DFT results

[PBEsol] S diffusion along the coincidence-site-lattice interface between Cu(111) and Al-terminated α-Al2O3(0001), matched at 13:4 surface cells, rotated by 13.9°, Al2O3 strained by -4.2% and -4.2% (remark: the same calculation in r2SCAN missed its lab check; an idealized interface; metastable, as the host can rebuild around the defect; the cell's two interfaces act on each other across the thin layer): minimum activation energy over directions, referenced to bulk diffusion = -0.32 eV, activation enthalpy of s·δ·D_gb relative to volume diffusion, lowest-energy direction = -1.34 eV
[RPBE] diffusion of Zr along the fcc Al Σ5 (210)[001] symmetric tilt GB (remark: the same calculation in r2SCAN missed its lab check; may depend on the cell's width): minimum activation energy over directions, referenced to bulk diffusion = -0.50 eV, activation enthalpy of s·δ·D_gb relative to volume diffusion, lowest-energy direction = -0.83 eV